Computed values

NiCu4Zn3 (C2/m); DFT-r2SCAN; Ni 3d electron count per atom (filled states): 9.0; EF-referenced center of mass of the occupied Ni 3d partial DOS: -1.51 eV; Cu 3d electron count per atom (filled states): 9.8; EF-referenced center of mass of the occupied Cu 3d partial DOS: -3.22 eV; Zn 3d electron count per atom (filled states): 10; EF-referenced center of mass of the occupied Zn 3d partial DOS: -7.83 eV
YPdSn2 (P4/nmm); DFT-r2SCAN; reflectance at a wavelength of 450 nm: 54 %; reflectance at a wavelength of 550 nm: 55 %; reflectance at a wavelength of 633 nm: 53 %; reflectance at a wavelength of 650 nm: 53 %
ThTcAsN (P4/nmm); DFT-r2SCAN; Th 6d electron count per atom (filled states): 1.9; EF-referenced center of mass of the occupied Th 6d partial DOS: -3.47 eV; Th 5f electron count per atom (filled states): 0.7; EF-referenced center of mass of the occupied Th 5f partial DOS: -2.24 eV; Tc 4d electron count per atom (filled states): 6.2; EF-referenced center of mass of the occupied Tc 4d partial DOS: -2.33 eV
Ag4AuTe5 (I4/m); r2SCAN+rVV10; dNN(Au–Te): 2.80 Å; dNN(Ag–Te): 2.85 Å